DFT results

WSi2N4 monolayer in contact with Sc(10-10) by r2SCAN+rVV10 -> unrelaxed separation energy per unit area 0.380 J m-2, vertical separation d_z at the interface 2.66 Å, contact work function 3.66 eV, sheet-induced vacuum level shift -0.745 eV
Cu2WS4 on WS2 by HSE06 with r2SCAN's spin-orbit shift -> calculated bandgap of WS2 2.04 eV, calculated bandgap of Cu2WS4 2.48 eV
MoO3(100)/cubic ZrO2(110) heterojunction by r2SCAN+rVV10 with HSE06 band edges -> E_v(MoO3) - E_v(ZrO2) -1.93 eV, E_c(MoO3) - E_c(ZrO2) -3.72 eV
In(101)/rhombohedral GeTe(11-20) interface by r2SCAN+rVV10 (remark: this method failed a lab check: work of separation) -> separation work 0.666 J m-2
P-3m1 Nd2O2Se(0001) on C2/m MgMoO4(110) by r2SCAN+rVV10 -> separation work 0.968 J m-2, closest atomic contact across the interface 2.02 Å, interfacial dipole shift -0.399 eV
PtSe2 monolayer in contact with Ir(110) by r2SCAN+rVV10 with HSE06 band edges (remark: the sheet didn't stay whole; this method failed a lab check: a barrier's change between two contacts, against spectra) -> Schottky barrier to the conduction band 1.06 eV, Schottky barrier to the valence band 0.678 eV
HfS2 monolayer in contact with Y(0001) by r2SCAN+rVV10 (remark: the sheet didn't stay whole) -> unrelaxed separation energy per unit area 2.84 J m-2, vertical separation d_z at the interface 1.72 Å, contact work function 3.37 eV, sheet-induced vacuum level shift 1.82 eV
Lu/Si(110) Schottky junction by r2SCAN meta-GGA -> interfacial energy per unit area (γ_int) -1.47 J m-2
Au(110)/FeSi2(110) interface by r2SCAN+rVV10 (remark: this method failed a lab check: work of separation) -> separation work 2.70 J m-2
Nb3ZrC4 (No. 221) by r2SCAN meta-GGA -> net magnetic moment μ 0.00 μ_B/atom
In0.125Ga0.875As0.375P0.625–AlAsP (P content 18.75%) heterointerface, strained to AlAs0.8125P0.1875 (001) by HSE06+SOC -> E_c(AlAs0.8125P0.1875) - E_c(In0.125Ga0.875As0.375P0.625) -0.193 eV, E_v(In0.125Ga0.875As0.375P0.625) - E_v(AlAs0.8125P0.1875) 0.417 eV, calculated bandgap of In0.125Ga0.875As0.375P0.625 1.77 eV, calculated bandgap of AlAs0.8125P0.1875 1.99 eV
Li(110)/LuRh2(110) interface by r2SCAN+rVV10 -> separation work 2.39 J m-2, closest atomic contact across the interface 2.36 Å, contact potential difference -1.08 eV
PbI2/Sb2Te3 bilayer by HSE06 with r2SCAN's spin-orbit shift -> calculated bandgap of Sb2Te3 0.718 eV, calculated bandgap of PbI2 2.54 eV
ZrNBr/MoSe2 bilayer by r2SCAN+rVV10 with HSE06 band edges (remark: this method failed a lab check: barrier for holes) -> E_v(MoSe2) - E_v(ZrNBr) 1.40 eV
P-1 Te3SeO8(001) on F-43m GaAs(110) by r2SCAN+rVV10 with HSE06 band edges -> E_v(Te3SeO8) - E_v(GaAs) -2.54 eV, E_c(Te3SeO8) - E_c(GaAs) 0.0716 eV
Au(110)/Fe3Al2Si3(001) interface by r2SCAN+rVV10 (remark: this method failed a lab check: work of separation) -> separation work 3.29 J m-2
Im-3m Na(100) on R-3m AgInO2(01-12) by r2SCAN+rVV10 -> closest atomic contact across the interface 2.22 Å, interfacial dipole shift -1.73 eV
SrMg2Bi2(0001)/hexagonal MoTe2(0001) heterojunction by r2SCAN+rVV10 with HSE06 band edges -> E_v(SrMg2Bi2) - E_v(MoTe2) 1.50 eV, E_c(SrMg2Bi2) - E_c(MoTe2) 0.856 eV
ZrB12(100)/FePt(001) interface, lattice match 3 by r2SCAN+rVV10 -> separation work 4.39 J m-2, closest atomic contact across the interface 2.10 Å, contact potential difference -0.378 eV
Mo3Ga(111)/TiS2(0001) interface by r2SCAN+rVV10 -> closest atomic contact across the interface 2.42 Å, interfacial dipole shift -1.82 eV
TaSe3(001)/ilmenite-type CaSnO3(0001) interface by r2SCAN+rVV10 -> closest atomic contact across the interface 2.92 Å, interfacial dipole shift 1.20 eV
Ag dissolved in Cu at 900 K by r2SCAN meta-GGA -> ΔG_seg at grain boundaries -0.344 eV, E_seg,min -0.613 eV, volume change per dissolved impurity atom 6.21 Å³
InF3(01-12)/ZnAs(010) interface by r2SCAN+rVV10 -> separation work 0.634 J m-2, closest atomic contact across the interface 1.95 Å, interfacial dipole shift 0.279 eV
Cu(001) on La2SiO5(100) (X1 oxyorthosilicate structure) by r2SCAN+rVV10 -> film–substrate separation 2.24 Å
I4/mmm Ba2ZrO4(001) on Fd-3m Si(110), fit 2 by r2SCAN+rVV10 -> separation work 0.992 J m-2, closest atomic contact across the interface 1.64 Å, interfacial dipole shift -3.64 eV
bcc W(110)/perovskite CaSnO3(001) interface, lattice match 2 by r2SCAN+rVV10 -> closest atomic contact across the interface 2.02 Å, interfacial dipole shift 1.37 eV
SmRh(110)/TiN(100) interface, lattice match 2 by r2SCAN+rVV10 -> separation work 1.79 J m-2, closest atomic contact across the interface 2.05 Å, contact potential difference 0.711 eV
Gd2BiO2(101)/HfS2(0001) interface by r2SCAN+rVV10 (remark: this method failed a lab check: work of separation) -> separation work 0.743 J m-2
Lu(0001)/ZrMo2O8(11-1) interface by r2SCAN+rVV10 -> closest atomic contact across the interface 2.06 Å
cubic GeTe(110)/CaCN2(01-12) interface by r2SCAN+rVV10 -> separation work 0.364 J m-2, closest atomic contact across the interface 2.14 Å, interfacial dipole shift 0.806 eV
P63/mmc Os(10-11) on F-43m GaP(110) by r2SCAN+rVV10 -> closest atomic contact across the interface 2.25 Å, interfacial dipole shift 0.862 eV
Lu2Ti2O7(110)/cubic HfO2(110) heterojunction by r2SCAN+rVV10 with HSE06 band edges -> E_v(Lu2Ti2O7) - E_v(HfO2) -0.777 eV, E_c(Lu2Ti2O7) - E_c(HfO2) -1.94 eV